Computed values

| Formula | Symmetry | System | lab value | Theory | Remark | Result |
|---|---|---|---|---|---|---|
| (010) Y12RbGe10Te2 surface | Cmmm | - | - | r²SCAN | - | E_surf 0.19 J/m2 |
| Mn-Ga compound Mn3Ga4 | C2/m | - | - | r²SCAN | - | mass density 6.78 g/cm³; formation energy with respect to competing phases 65 meV per atom; cohesive energy of the solid 3.15 eV/atom; density of states at the Fermi level 0.41 per eV per atom |
| Ta-Mn-Ga-Al compound TaMnGa2Al4 | P4/mmm | (112) facet, slab: large | - | RPBE | - | DFT (RPBE) adsorption energy for H* -0.21 eV |
| (31-2) ZrThSc3CN4 surface | Cm | - | - | r²SCAN | - | E_surf 1.08 J/m2 |
| titanium chromium cobalt silicide TiCrCo2Si2 | Pmn21 | - | - | GGA-PBEsol | - | mass density 6.33 g/cm³; formation energy with respect to competing phases 52 meV per atom; density of states at the Fermi level 0.57 per eV per atom |
| Ba3Sr3Bi2N2 | P63/mmc | neutral Ba vacancy | - | r2SCAN+rVV10 | - | M_tot(with vacancy) − M_tot(pristine) 0.00 μB |
| GdSb11As12Te36 | Cm | - | - | r2SCAN+rVV10 | - | mass density 6.12 g/cm³; formation energy with respect to competing phases 26 meV per atom; cohesive energy of the solid 2.81 eV/atom |
| zinc beryllium oxide Zn3Be4O7 | P21 | - | - | r²SCAN | - | compression modulus 188 GPa |
| K10H(CH3)(CN2)4 | P-1 | - | - | derived from HSE06, and from the study of self-trapping (r2SCAN+rVV10, with the carrier's self-interaction removed), with any spin-orbit correction | - | calculated band gap (including any spin-orbit correction) minus the self-trapped hole level depth 2.45 eV |
| CoRu3Si4 | Im-3m | (211) surface | - | r²SCAN | - | E_surf 1.52 J/m2 |
| cesium copper sulfide CsCuS4 | P212121 | - | - | HSE | - | magnetization M 0.00 μB/atom |
| NiB4 | R-3m | - | - | r²SCAN | - | magnetization M 0.00 μB/atom |
| hexagonal Mn5Ge3 | - | - | - | revTPSS | - | mean atomic volume 13.2 Å^3/atom |
| Cs6As2Se7 | P-1 | - | - | HSE06+D3 | - | formation energy from the elements -1.03 eV/atom |
| magnesium platinum nitride Mg23PtN16 | P1 | - | - | r2SCANh | - | calculated direct band gap 1.47 eV; mass density 3.32 g/cm³ |
| Cd2ThSiP4 | I-42m | - | - | r²SCAN | - | shear modulus 30 GPa; elastic modulus 80 GPa |
| (110) Al15GeTe8S16 surface | Cm | - | - | r2SCAN+rVV10 | may be polar | E_surf 0.65 J/m2 |
| rock-salt CaO | Fm-3m | - | bulk modulus 111 GPa (halite, static compression) | r2SCAN+rVV10 | - | compression modulus 120 GPa |
| Nb4KrF22 | P-1 | - | - | r2SCAN+rVV10 | - | shear modulus 8 GPa; elastic modulus 19 GPa |
| cadmium aluminum oxide Cd4Al6O13 | I-43m | - | - | r²SCAN | - | shear modulus 36 GPa; elastic modulus 98 GPa |
| niobium bismuth telluride Nb6BiTe | Pm-3 | hydrogen interstitial | - | r²SCAN | in a cell of 8 atoms | binding energy (BE) of one additional H atom 0.04 eV; relaxation volume of one H interstitial 3.3 Å³ |
| niobium tungsten carbide Nb4WC5 | I4/m | - | - | r²SCAN | - | compression modulus 326 GPa |
| indium aluminum nitride InAl2N3 | Cmc21 | oxygen substitutional on nitrogen | - | a hydrogen-like model (on r2SCAN's band mass) | a hydrogen-like estimate | HSE06 depth of the O donor level below the CBM 0.04 eV; depth of the deepest CTL from the closest band edge (HSE06 hybrid functional) 0.04 eV |
| (101) InBe2Si2N5 surface | C2 | - | - | r²SCAN | - | E_surf 2.23 J/m2 |